polar o-ZrO2 co-doped on the cation sublattice with In (3.12%) and Nb (3.12%), cell and ions relaxed to zero stress, single Zr30InNbO64 SQS cell
functional: r2SCAN+rVV10
effective coordination number around In: 6.6
average bond distance of In to its bonded neighbors: 2.201 Å
effective coordination number around Zr: 6.7
average bond distance of Zr to its bonded neighbors: 2.145 Å
effective coordination number around Nb: 6.4
average bond distance of Nb to its bonded neighbors: 2.043 Å